Simulation summary

rMS-RPBEl gives VRu₃(111) surface (space group Pm3̄m) (13.0 Å thick) (remark: doubtful: it includes the strain energy of another functional's geometry) a surface formation energy of 2.40 J/m². MACE-MPA-0 (machine-learned potential) predicts that the (010) face of germanium disulphide (GeS₂) (space group Fdd2) (15.0 Å thick) has a surface formation energy of 0.24 J/m². SCAN+rVV10 gives the (10-10) surface of LaPdHg (space group P-62m) (13.4 Å film) (remark: doubtful: it includes the strain energy of another functional's geometry) a surface formation energy of 1.28 J/m². DFT-r2SCAN gives the (110) face of samarium dihydride (SmH₂) (space group Fm3̄m) (9.6 Å thick) a surface formation energy of 0.77 J/m². DFT-r2SCAN gives the (100) surface of Zr5In (space group Cmmm) (8.8 Å film) a surface formation energy of 1.62 J/m². r2SCAN+SOC gives KCd₂Zn₂As₃(112̄0) surface (space group R3̄m) (10.5 Å thick) (remark: doubtful: it includes the strain energy of another functional's geometry) a surface formation energy of 0.49 J/m². PET-MAD-S 1.6 (machine-learned potential) gives MoPt₂Ag(110) surface (space group P4/mmm) (3.9 Å thick) a surface formation energy of 2.03 J/m². DFT-r2SCAN gives Hg₅SeTe₄(100) surface (space group I4̄) (5.1 Å thick) a surface formation energy of 0.22 J/m². DFT-r2SCAN predicts that the (001) surface of CsAgS3 (space group C2/c) (10.3 Å film) has a surface formation energy of 0.15 J/m². DFT-PBEsol gives HfPtGe(001) surface (space group Pnma) (7.6 Å thick) a surface formation energy of 2.24 J/m². PET-MAD-S 1.6 (machine-learned potential) gives TaRhAl₂(110) surface (space group P4/mmm) (12.4 Å thick) a surface formation energy of 2.14 J/m². SevenNet-l3i5 (machine-learned potential) predicts that SrCoTeO₅(110) surface (space group C2/c) (10.4 Å thick) has a surface formation energy of 0.64 J/m². DFT-PBEsol gives Nb₂IrCo₃(101̄0) surface (space group P6₃/mmc) (12.3 Å thick) a surface formation energy of 2.82 J/m². DFT-PBEsol predicts that Zr₂CSi(100) surface (space group Pmn2₁) (9.6 Å thick) has a surface formation energy of 1.76 J/m². r2SCAN+rVV10 predicts that NaCoF₃(110) surface (space group Cmcm) (11.4 Å thick) (remark: doubtful: it includes the strain energy of another functional's geometry) has a surface formation energy of 0.84 J/m². MS-PBEl predicts that TaCoNi₂(100) surface (space group I4̄m2) (7.2 Å thick) (remark: doubtful: it includes the strain energy of another functional's geometry) has a surface formation energy of 3.02 J/m². AM05 gives Sr₂Pt₂In(100) surface (space group C2/c) (9.9 Å thick) (remark: doubtful: it includes the strain energy of another functional's geometry) a surface formation energy of 1.03 J/m². mBEEF gives TiV₂Cr(110) surface (space group P4/mmm) (8.3 Å thick) (remark: doubtful: it includes the strain energy of another functional's geometry) a surface formation energy of 2.23 J/m². WC gives Rh₂CuAl(110) surface (space group Fm3̄m) (10.4 Å thick) (remark: doubtful: it includes the strain energy of another functional's geometry) a surface formation energy of 2.10 J/m². DFT-HSE06 predicts that the (001) surface of Hf2TiN2 (space group C2/m) (16.9 Å film) (remark: doubtful: it includes the strain energy of another functional's geometry) has a surface formation energy of 2.46 J/m². DFT-r2SCAN predicts that TiW₂(110) surface (space group I4/mmm) (11.1 Å thick) has a surface formation energy of 2.80 J/m². DFT-r2SCAN gives CaHgBr₂(112̄0) surface (space group R3̄m) (8.3 Å thick) a surface formation energy of 0.20 J/m². DFT-HSE06 gives TiCoGe₂(100) surface (space group P4/nmm) (5.5 Å thick) (remark: doubtful: it includes the strain energy of another functional's geometry) a surface formation energy of 2.02 J/m². DFT-PBEsol predicts that the (11-20) surface of CuInS2 (space group R3m) (5.8 Å film) has a surface formation energy of 0.45 J/m². HSEsol gives Co₃PtNi₂(112̄0) surface (space group P3m1) (3.8 Å thick) (remark: doubtful: it includes the strain energy of another functional's geometry) a surface formation energy of 1.96 J/m². DFT-HSE06 gives MAX-phase Ti₂GaN(101̄0) surface (12.9 Å thick) (remark: doubtful: it includes the strain energy of another functional's geometry) a surface formation energy of 2.80 J/m². MS1 predicts that the (001) surface of Mg3WO6 (space group P21/c) (11.3 Å film) (remark: doubtful: it includes the strain energy of another functional's geometry) has a surface formation energy of 1.19 J/m². DFT-r2SCAN gives Sr₂Cu₂HfSe₅(010) surface (space group C2/m) (8.0 Å thick) a surface formation energy of 0.52 J/m². GAM gives the (010) surface of Ni3AgSn2Sb (space group Cm) (10.3 Å film) (remark: doubtful: it includes the strain energy of another functional's geometry) a surface formation energy of 0.75 J/m². DFT-r2SCAN gives Cd₃Zn₂SeTe₄(100) surface (space group I4̄m2) (6.6 Å thick) a surface formation energy of 0.30 J/m². DFT-HSE06 gives MgLu₂Ge₂(100) surface (space group P4/mbm) (10.6 Å thick) (remark: doubtful: it includes the strain energy of another functional's geometry) a surface formation energy of 1.48 J/m². DFT (LDA) predicts that Cu₅In(101̄0) surface (space group P6̄2m) (7.9 Å thick) (remark: doubtful: it includes the strain energy of another functional's geometry) has a surface formation energy of 2.16 J/m².